{"formula": "ordered Ga0.5Al0.5As", "sg": "P3m1, trigonal", "case": "+1% biaxial strain in the (0001) plane", "xc": "DFT-PBEsol", "remark": "doubtful: two programs disagree under PBEsol", "c-axis κ_lat at 300 K [W/m·K]": 29.47, "experimental value": "unstrained Ga0.5Al0.5As (alloy, F-43m): thermal conductivity 11 W/(m K) (alloy)"}
{"formula": "GeSi2", "sg": "I41/amd, tetragonal", "case": "+2% uniaxial strain along [100]", "xc": "DFT-PBEsol", "remark": "doubtful: two programs disagree under PBEsol", "c-axis κ_lat at 300 K [W/m·K]": 39.09}
{"formula": "ordered Mg0.25Cd0.25Hg0.5Te", "sg": "P-42m, tetragonal", "xc": "DFT-r2SCAN", "remark": "doubtful", "c-axis κ_lat at 300 K [W/m·K]": 0.872}
{"formula": "ordered Cd0.8Hg0.2Se", "sg": "I-4, tetragonal", "xc": "DFT-PBEsol", "remark": "doubtful", "c-axis κ_lat at 300 K [W/m·K]": 2.205}
{"formula": "BTe", "sg": "R-3m, rhombohedral", "xc": "rVV10", "remark": "doubtful: two programs disagree under rVV10", "c-axis κ_lat at 300 K [W/m·K]": 2.394}
{"formula": "CdI2-type HfS2", "case": "+3% shear strain between [1-100] and [11-20]", "xc": "rVV10", "remark": "doubtful", "c-axis κ_lat at 300 K [W/m·K]": 3.069}
{"formula": "MgBeSe2", "sg": "P-4m2", "xc": "DFT-r2SCAN", "remark": "doubtful", "c-axis κ_lat at 300 K [W/m·K]": 19.98}
{"formula": "wurtzite HgSe", "sg": "P63mc, hexagonal", "xc": "DFT-PBEsol", "remark": "doubtful", "c-axis κ_lat at 300 K [W/m·K]": 1.223, "experimental value": "HgSe (F-43m): thermal conductivity 1 W/(m K) (300 K)"}
{"formula": "Rb2TeO4", "sg": "I4/mmm, tetragonal", "xc": "DFT-PBEsol", "remark": "doubtful: two programs disagree under PBEsol", "c-axis κ_lat at 300 K [W/m·K]": 1.306}
{"formula": "BaMgSbF", "sg": "P4/nmm, tetragonal", "xc": "DFT-r2SCAN", "remark": "doubtful", "c-axis κ_lat at 300 K [W/m·K]": 2.624}
{"formula": "Ga4Al2BP7", "sg": "R3m, rhombohedral", "xc": "DFT-PBEsol", "remark": "doubtful", "c-axis κ_lat at 300 K [W/m·K]": 14.65}
{"formula": "ScCu3Ga2O6", "sg": "P-3m1, trigonal", "xc": "DFT-PBEsol", "remark": "doubtful: two programs disagree under PBEsol", "c-axis κ_lat at 300 K [W/m·K]": 18.23}
{"formula": "ordered Cd0.25Zn0.75S", "sg": "R3m, rhombohedral", "xc": "DFT-r2SCAN", "remark": "doubtful", "c-axis κ_lat at 300 K [W/m·K]": 7.553}
{"formula": "CsBeP", "sg": "P63/mmc, hexagonal", "xc": "DFT-r2SCAN", "remark": "doubtful: two programs disagree under PBEsol", "c-axis κ_lat at 300 K [W/m·K]": 4.540}
{"formula": "Y2O2Te", "sg": "I4/mmm, tetragonal", "case": "-0.8% biaxial strain in the (110) plane", "xc": "DFT-PBEsol", "remark": "doubtful", "c-axis κ_lat at 300 K [W/m·K]": 2.708}
{"formula": "Zn3WN4", "sg": "I-42m, tetragonal", "xc": "DFT-PBEsol", "remark": "doubtful: two programs disagree under PBEsol", "c-axis κ_lat at 300 K [W/m·K]": 42.22}
{"formula": "Be3Cd3S5Se", "sg": "P3m1, trigonal", "xc": "DFT-r2SCAN", "remark": "doubtful", "c-axis κ_lat at 300 K [W/m·K]": 1.677}
{"formula": "Cd7S5Te2", "sg": "R3m, rhombohedral", "xc": "DFT-r2SCAN", "remark": "doubtful", "c-axis κ_lat at 300 K [W/m·K]": 2.682}
{"formula": "GeSi5", "sg": "P3m1, trigonal", "xc": "DFT-r2SCAN", "remark": "doubtful: two programs disagree under PBEsol", "c-axis κ_lat at 300 K [W/m·K]": 54.07}
{"formula": "BeAl2SiN4", "sg": "I-42m, tetragonal", "xc": "DFT-r2SCAN", "remark": "doubtful: two programs disagree under PBEsol", "c-axis κ_lat at 300 K [W/m·K]": 115.7}
{"formula": "Ag2InGaS4", "sg": "I-42m", "xc": "DFT-r2SCAN", "remark": "doubtful: two programs disagree under PBEsol", "c-axis κ_lat at 300 K [W/m·K]": 0.783}
{"formula": "Mg3N2", "sg": "P63/mmc", "case": "+1% biaxial strain in the (0001) plane", "xc": "DFT-r2SCAN", "remark": "doubtful", "c-axis κ_lat at 300 K [W/m·K]": 14.31}
{"formula": "GaBAs2", "sg": "P-4m2, tetragonal", "case": "at 6 GPa", "xc": "DFT-r2SCAN", "remark": "doubtful: two programs disagree under PBEsol", "c-axis κ_lat at 300 K [W/m·K]": 60.35}
{"formula": "CdAl4As4S", "sg": "R3m", "xc": "DFT-PBEsol", "remark": "doubtful", "c-axis κ_lat at 300 K [W/m·K]": 7.241}
{"formula": "ordered Hg0.4Zn0.6Se", "sg": "R3m, rhombohedral", "xc": "DFT-PBEsol", "remark": "doubtful", "c-axis κ_lat at 300 K [W/m·K]": 0.376}
{"formula": "ordered Na0.5Li0.5BeAs", "sg": "P-3m1, trigonal", "xc": "DFT-PBEsol", "remark": "doubtful", "c-axis κ_lat at 300 K [W/m·K]": 1.266}
{"formula": "Hf3N4", "sg": "R-3m", "xc": "DFT-r2SCAN", "remark": "doubtful", "c-axis κ_lat at 300 K [W/m·K]": 5.796}
{"formula": "ordered Mg0.25Hg0.5Zn0.25S", "sg": "P3m1, trigonal", "xc": "DFT-r2SCAN", "remark": "doubtful", "c-axis κ_lat at 300 K [W/m·K]": 0.508}
{"formula": "AgCd2GaS4", "sg": "I-42m, tetragonal", "xc": "DFT-r2SCAN", "remark": "doubtful: two programs disagree under PBEsol", "c-axis κ_lat at 300 K [W/m·K]": 2.529}
{"formula": "MgGa2SnO6", "sg": "P-3m1", "xc": "rVV10", "remark": "doubtful: two programs disagree under rVV10", "c-axis κ_lat at 300 K [W/m·K]": 3.300}
{"formula": "Ga2AlBAs4", "sg": "R3m", "xc": "DFT-PBEsol", "remark": "doubtful", "c-axis κ_lat at 300 K [W/m·K]": 15.52}
{"formula": "ordered Mg0.5Cd0.5O", "sg": "R3m, rhombohedral", "case": "+1.2% biaxial strain in the (0001) plane", "xc": "DFT-r2SCAN", "remark": "doubtful: two programs disagree under PBEsol", "c-axis κ_lat at 300 K [W/m·K]": 15.87}